Calculated properties

CoPt2Ni8 (space group C2/m), biaxially strained by +0.5% in the (010) plane
functional: PBEsol
d_max from Co to its first coordination shell: 2.502 angstrom
(010) out-of-plane strain: -0.619 %

CoPtNi2Si4 (space group Pm), +2% uniaxial strain along [100]
functional: r2SCAN
d_max from Co to its first coordination shell: 2.758 angstrom
mean lateral strain ε_lat: -0.770 %

Ta2Ir5Co (space group Amm2), +0.5% biaxial strain in the (001) plane
functional: r2SCAN
d_max from Co to its first coordination shell: 2.801 angstrom
(001) out-of-plane strain: -0.338 %

Ir2Pd2CoNi3Si4 (space group Fmm2)
functional: r2SCAN
d_max from Co to its first coordination shell: 2.474 angstrom

Zr2CoGe2 (space group C2/m), under an applied pressure of 20 GPa
functional: r2SCAN
d_max from Co to its first coordination shell: 2.362 angstrom
ΔV/V_0: -9.836 %

Co3PdTe8 (space group C2/m), +1.6% [010] uniaxial strain
functional: r2SCAN
d_max from Co to its first coordination shell: 2.579 angstrom
mean lateral strain ε_lat: -0.600 %

CoIn2 (space group Fddd), at 2.5 GPa
functional: r2SCAN
d_max from Co to its first coordination shell: 2.729 angstrom
ΔV/V_0: -2.386 %

CoNi (space group Pmma), under an applied pressure of 5 GPa
functional: PBEsol
d_max from Co to its first coordination shell: 2.452 angstrom
ΔV/V_0: -2.016 %

Co5Ni (space group Cmmm), +1.6% [100] uniaxial strain
functional: r2SCAN
d_max from Co to its first coordination shell: 2.505 angstrom
mean lateral strain ε_lat: -0.710 %

Ti2Mo5Co (space group Pmmm)
functional: PBEsol
d_max from Co to its first coordination shell: 3.112 angstrom

Ti3Co5 (space group Cmmm)
functional: PBEsol
d_max from Co to its first coordination shell: 2.791 angstrom

Ni2Co7 (space group Immm)
functional: PBEsol
d_max from Co to its first coordination shell: 2.469 angstrom

Co4Ni (space group Immm), biaxially strained by +0.8% in the (100) plane
functional: r2SCAN
d_max from Co to its first coordination shell: 2.525 angstrom

W2Co3PtNi2 (space group Pmm2), -0.75% [001] uniaxial strain
functional: r2SCAN
d_max from Co to its first coordination shell: 2.800 angstrom
mean lateral strain ε_lat: 0.273 %

FeCo10Ni (space group Pmm2), under an applied pressure of 15 GPa
functional: PBEsol
d_max from Co to its first coordination shell: 2.425 angstrom
ΔV/V_0: -5.491 %